Computed values

Formula & Space group & System & Functional & Result & measured \\
\hline
LiCr₂F₆ & C2/c & - & r²SCAN & density 3.78 g/cm³; energy above the lowest-energy combination of other phases 17 meV/atom; E_coh 4.53 eV/atom & - \\
BeMnCl₄ & I-42m & - & r2SCAN+U & density 2.11 g/cm³ & - \\
Cd3GaSb3 & P21 & - & r2SCAN+rVV10 & density 6.20 g/cm³; E_coh 2.24 eV/atom & - \\
As2S3 & P31m & - & vdW-DF-cx & density 3.20 g/cm³; energy above the lowest-energy combination of other phases 42 meV/atom & As2S3 (orpiment, P21/c): density = 3.49 g/cm³ (specific gravity) \\
magnesium indium sulfide (MgIn₂S₄) & P3m1 & - & r2SCAN+rVV10 & density 3.82 g/cm³; energy above the lowest-energy combination of other phases 91 meV/atom; E_coh 3.74 eV/atom & MgIn2S4 (spinel, Fd-3m): density = 4.132 g/cm³ (X-ray density) \\
Hg2TaBr6 & P-1 & - & r2SCAN+rVV10 & density 6.52 g/cm³; energy above the lowest-energy combination of other phases 8 meV/atom; E_coh 2.88 eV/atom & - \\
Y₄Sn₃ & I-43d & - & r²SCAN & density 5.88 g/cm³; energy above the lowest-energy combination of other phases -2 meV/atom; E_coh 4.64 eV/atom; DOS at the Fermi level 0.10 per eV per atom & - \\
CsAg2F7 & C2/c & - & r²SCAN & density 4.51 g/cm³; energy above the lowest-energy combination of other phases -5 meV/atom; E_coh 2.89 eV/atom & - \\
RbMo₄O₁₂ & C2/m & spin-paired calculation & r2SCAN+rVV10 & density 4.19 g/cm³; E_coh 5.64 eV/atom; DOS at the Fermi level 0.075 per eV per atom & - \\
KVWBr₆ & R3 & - & r2SCAN+rVV10 & density 4.81 g/cm³; energy above the lowest-energy combination of other phases 137 meV/atom; E_coh 3.58 eV/atom & - \\
SrRhH7 & R3m & - & LDA & density 3.33 g/cm³ & - \\
Y2Ir2In & P4/mbm & - & GGA-PBE & density 10.33 g/cm³; energy above the lowest-energy combination of other phases 61 meV/atom; E_coh 5.74 eV/atom; DOS at the Fermi level 0.55 per eV per atom & - \\
RbBeB₃O₆ & R3 & - & r2SCAN+rVV10 & density 2.75 g/cm³; energy above the lowest-energy combination of other phases 66 meV/atom; E_coh 6.33 eV/atom & - \\
W3Ru4SnB2 & P4/mbm & - & GGA-PBE & density 13.43 g/cm³; E_coh 6.87 eV/atom; DOS at the Fermi level 0.49 per eV per atom & - \\
YAlSe₃ & Pnma & - & r2SCAN+rVV10 & density 4.09 g/cm³; energy above the lowest-energy combination of other phases 20 meV/atom; E_coh 4.81 eV/atom & - \\
CrVO4-type VPO4 & Cmcm & - & r²SCAN & density 3.77 g/cm³; energy above the lowest-energy combination of other phases -54 meV/atom; E_coh 5.79 eV/atom & - \\
ZnBeS₂ & I-42d & - & GGA-PBE & density 3.37 g/cm³; E_coh 3.67 eV/atom & - \\
CeAgPO & R-3m & - & r2SCAN+rVV10 & density 6.99 g/cm³; energy above the lowest-energy combination of other phases 82 meV/atom; E_coh 5.32 eV/atom & - \\
ZrFeRh2 & Fm-3m & - & r²SCAN & density 9.50 g/cm³; E_coh 5.81 eV/atom; DOS at the Fermi level 1.012 per eV per atom & - \\
ZnBe2N2 & R-3m & - & r²SCAN & density 4.17 g/cm³; energy above the lowest-energy combination of other phases 111 meV/atom; E_coh 4.44 eV/atom & - \\
In₂HfF₆ & P-3m1 & - & GGA-PBE & density 3.88 g/cm³; energy above the lowest-energy combination of other phases -55 meV/atom; E_coh 4.87 eV/atom & - \\
YPtP & P6₃/mmc & - & r²SCAN & density 9.19 g/cm³; energy above the lowest-energy combination of other phases -86 meV/atom; E_coh 5.91 eV/atom; DOS at the Fermi level 0.31 per eV per atom & - \\
Cs2CuAuBr6 & P4/mmm & - & r2SCAN+rVV10 & density 5.32 g/cm³; energy above the lowest-energy combination of other phases 14 meV/atom; E_coh 2.91 eV/atom; DOS at the Fermi level 0.07 per eV per atom & - \\
KCuZrTe₃ & Cmcm & - & r2SCAN+rVV10 & density 5.53 g/cm³; energy above the lowest-energy combination of other phases -31 meV/atom; E_coh 4.04 eV/atom; DOS at the Fermi level 0.05 per eV per atom & - \\
CsCl-type nickel beryllide & - & - & GGA-PBE & density 6.32 g/cm³; E_coh 4.71 eV/atom; DOS at the Fermi level 0.60 per eV per atom & density = 6.25 g/cm³ (B2) \\
ThFeP & I4₁md & - & r²SCAN & density 9.37 g/cm³; E_coh 5.54 eV/atom; DOS at the Fermi level 0.462 per eV per atom & - \\
Tl₇Fe₂O₂Cl₈ & P4/mmm & - & r²SCAN & density 6.39 g/cm³; energy above the lowest-energy combination of other phases 68 meV/atom; E_coh 3.30 eV/atom & - \\
Ca₃MnN₃ & Cmcm & - & r²SCAN & density 3.39 g/cm³; energy above the lowest-energy combination of other phases -50 meV/atom; E_coh 4.45 eV/atom & - \\
CoF4 & Cmce & - & r2SCAN+U & density 3.60 g/cm³ & - \\
HfTi₂N₃Cl₃ & Aea2 & spin-paired calculation & r2SCAN+rVV10 & density 4.19 g/cm³; E_coh 5.83 eV/atom & - \\
TaV₂Co₃Sb₃ & Imm2 & - & GGA-PBE & density 8.94 g/cm³; energy above the lowest-energy combination of other phases 25 meV/atom; E_coh 4.86 eV/atom; DOS at the Fermi level 1.13 per eV per atom & - \\
PbMoF6 & R-3 & - & r2SCAN+U & density 5.17 g/cm³; energy above the lowest-energy combination of other phases -8 meV/atom & - \\